formula  system  functional  remark  Co 2p3/2 binding energy shift relative to the substrate peak [eV]
(111)-oriented CoSi2 with a bare surface ending in the atomic planes Si, Co, Si  surface Co atom (bonded to 7 Si, and to Ni of the adsorbate; 0.5 Å below the adsorbate-free surface's top heavy atom) beside intact adsorbed NiCp2, coverage 0.91 × 10¹⁴ cm⁻²  RPBE ΔSCF on r2SCAN+rVV10 geometries  its lab check passed, but had no case like this; partly dissociated, with a bond stretched by over 18%  -0.28
pristine cobalt (0001) substrate  surface Co atom (bonded to 9 Co, and to 2 C of the adsorbate; 0.2 Å above the adsorbate-free surface's top heavy atom) beside the adsorbed product of the step ZnEt2 → ZnEt* + Et*, coverage 1.19 × 10¹⁴ cm⁻²  PBEsol ΔSCF on r2SCAN+rVV10 geometries  its lab check passed, but had no case like this; the product may have lower forms; about the mean of a spin-split line  -0.12